Simulation summary

| Compound | Case | Method | Remark | Transition level above valence band of amorphous Hf0.5Zr0.5O2 (+3/+1) [eV] |
|---|---|---|---|---|
| O vacancy with added H near the amorphous Hf0.5Zr0.5O2/amorphous SiO2 interface | d_int = 1.2 Å (in a-Hf0.5Zr0.5O2, from interface #1) | DFT-HSE06 | one site in one model; the passivant doesn't stay bonded at the defect; includes a wider rearrangement of the stack; this method missed its lab check | 3.16 |